Simulation summary

## Mn2Rh6B (Fm-3m)
DFT (PBEsol) results
density of states within about 0.4 eV of the Fermi level: 1.028 states/eV per atom
spin polarisation near the Fermi level: 44.95 %
largest spin moment on one atom: 3.511 μB

## Cu$_{2}$Hf$_{3}$Rh (P4/mmm)
HSE12 results
computed band gap: 0.0 eV

## VMoGe4 (Cmmm)
DFT (r2SCAN) results
density of states within about 0.4 eV of the Fermi level: 0.370 states/eV per atom
energy of mixing from MoGe2 and VGe2 in the I4/mmm structure: 0.879 meV/atom

## Al$_{4}$IrNi$_{2}$Ru (R$\bar{3}$m), neutral Al antisite on the Ir site (AlIr), 32-atom cell
OFR2 results
density of states within about 0.4 eV of the Fermi level: 0.459 states/eV per atom

## Al$_{2}$CrCuPt$_{2}$Ti$_{2}$ (P$\bar{4}$m2), Zr at the Ti position (ZrTi), 1 in 8
DFT (r2SCAN) results
lattice constant a: 4.307 Å
lattice constant c: 6.168 Å
mean distance from the doped site to its 8 nearest neighbours: 2.719 Å
change in volume per atom: 1.515 %

## ZrSnPtS6 (Cm)
HSE03 results
computed smallest direct gap: 2.014 eV
hole mass (harmonic mean over directions): 0.827 m_e

## Au$_{3}$C$_{6}$CsK$_{2}$ (C2/m)
GAM results
volume: 27 Å³/atom

## SrY$_{3}$Zn$_{4}$ (P4/mmm), neutral H interstitial (H$_{i}$), 32-atom cell
DFT (LDA) results
density of states within about 0.4 eV of the Fermi level: 0.801 states/eV per atom

## wurtz-kesterite Cu$_{2}$S$_{4}$SiZn, Ag at the Cu position (AgCu) (site 2 of 2), 1 in 8
DFT (PBEsol) results
computed widest gap near the Fermi level: 1.611 eV
computed gap between filled and empty levels: 1.611 eV
measured: undoped Cu2S4SiZn (orthorhombic, wurtzite-derived, Pmn21): band gap 3.04 eV

## AsLa$_{2}$O$_{8}$V (I$\bar{4}$m2)
hybrid DFT (HSE06) results
formation energy: -2.9 eV/atom

## V6W5Mo (Immm)
PET-MAD-S 1.6 (machine-learned potential) results
volume: 15 Å³/atom

## LaIrSn3 (I4mm), (100) surface, 9.5 Å film
optB88-vdW results
remark: doubtful: it includes the strain energy of another functional's geometry
surface energy: 0.7 J/m2